DFT results

amorphous InGaZnO4 of low density (5.53 g/cm³), In atom (bonded to 6 O at 2.06 to 2.42 Å), defect-free, quenched sample 7 by HSE06 on r²SCAN geometries (remark: such values missed their lab check, which had only other elements; a learned potential made the glass) => ¹¹⁵In nuclear quadrupole coupling constant (C_Q) -240 MHz